Simulation summary

formula & symmetry & functional & calculated energy gap [eV] \\
\hline
Pb2PtPuO6 & C2/m & DFT (r2SCAN) & 0.60 \\